| Compound | Functional | Remark | Result |
|---|---|---|---|
| anatase-structured TiO<sub>2</sub> (101) covered by Sn (100) | r2SCAN+rVV10 | - | spacing 2.38 Å |
| YF<sub>3</sub> (001) covered by Ru (0001) | r2SCAN+rVV10 | - | spacing 2.17 Å |
| Pm-3m ThTe(111) on P-3m1 BaMg2Sb2(0001) | r2SCAN+rVV10 | this method failed a lab check: work of separation | work of separation 1.33 J/m² |
| cubic PbTiO<sub>3</sub> (100) with a tetragonal MnPd (001) overlayer | r2SCAN+rVV10 | - | shortest distance across 1.96 Å; interface dipole 0.745 eV |
| monolayer ZrSe3 on As(0001) | r2SCAN+rVV10 with HSE06 band edges | this method failed a lab check: a barrier's change between two contacts, against spectra | electron barrier 0.414 eV; hole barrier 0.810 eV |
| fcc Al (100) with an α-Ti<sub>3</sub>SiC<sub>2</sub> (10-12) overlayer | r2SCAN+rVV10 | - | work of separation 2.68 J/m²; shortest distance across 1.98 Å; contact potential 0.268 eV |
| HfMo on top of amorphous Al<sub>2</sub>O<sub>3</sub> | DFT-r2SCAN | a learned potential made the glass | work function of the parted electrode 3.55 eV; unrelaxed work of separation 3.66 J/m² |
| Fm-3m Ag(100) on C2/m Lu2Si2O7(010), fit 2 | r2SCAN+rVV10 with HSE06 band edges | this method failed a lab check: a barrier's change between two metals on one substrate | electron barrier 3.13 eV; hole barrier 3.59 eV |